Calculated properties

ωB97X-D3(BJ) predicts that the product complex of the gas-phase protolysis IrCp(CO)2 + HCl → IrCl(CO)2 + CpH (singlet state) has a r(H–C) for the bond made in the reaction of 1.10 Å and a Mayer bond index of the H-C bond that the reaction creates of 0.92.
ωB97X-D3(BJ) gives the product complex of the gas-phase silylation MoH2Cp2 + SiH4 → MoH2(SiH3)Cp + CpH (singlet state) a r(H–C) for the bond made in the reaction of 1.10 Å and a Mayer bond index of the H-C bond that the reaction creates of 0.94.
ωB97X-D3(BJ) predicts that the reactant complex of the gas-phase addition MoO2Br2 + HCHO → Mo(HCOO)(OH)Br2 (singlet) has a H–C distance (bond broken in the reaction) of 1.11 Å, a hydrogen-carbon bond order from Mayer analysis for the bond that the reaction breaks of 0.93, a r(H–O) for the bond made in the reaction of 2.43 Å, a Mayer bond index of the H-O bond that the reaction creates of 0.00, a r(C–O) for the bond made in the reaction of 4.98 Å and a Mayer bond index of the C-O bond that the reaction creates of 0.00.
ωB97X-D3(BJ) predicts that the transition state of the gas-phase reaction Hf(CH3O)3Cp + Si(OH)2(OSiH3)2 → Hf(OSi(OH)(OSiH3)2)(CH3O)3 + CpH (singlet path; second reactant: a molecular model of a geminal silanol; surface modeled: silica) has a forming H–C bond length of 1.38 Å and a Mayer bond index for the forming H-C bond of 0.50.